Simulation summary

r2SCAN+rVV10 predicts that CuP4S3I [P-1] has a net spin moment of 0.00 Bohr magnetons per atom.
DFT (r2SCAN) predicts that MgGa3Ge [P4/nmm, no. 129] has a net spin moment of 0.00 Bohr magnetons per atom.
r2SCAN+rVV10 gives Ga3IrTeS2 [Cm, no. 8] a net spin moment of 0.00 Bohr magnetons per atom.
hybrid DFT (HSE06) predicts that RbTaO3 [R3m, no. 160] has a net spin moment of 0.00 Bohr magnetons per atom.
r2SCAN+rVV10 gives Be2(BO3)F [R32, no. 155] a net spin moment of 0.00 Bohr magnetons per atom.
DFT (r2SCAN) predicts that Sc(H2PO2)3 [R-3, no. 148] has a net spin moment of 0.00 Bohr magnetons per atom.
hybrid DFT (HSE06) gives lithium niobate-type ZnGeO3 a net spin moment of 0.00 Bohr magnetons per atom.
r2SCAN+rVV10 predicts that CsSnSb [P212121] has a net spin moment of 0.00 Bohr magnetons per atom.